| crystal | symmetry | system | method | average outward displacement of the defect's nearest neighbors [angstrom] | maximum atomic displacement in the host lattice [angstrom] |
|---|---|---|---|---|---|
| Sn2GeSi9 | No. 25 | neutral Si vacancy (V(Si)) (site 5 of 9), cell size N_atoms = 48 | r²SCAN | -0.117 | 0.218 |
| CdZn5S4Te2 | P3m1 | neutral Te-on-Zn antisite (site 4 of 5), 36-atom cell | r²SCAN | 0.350 | 0.485 |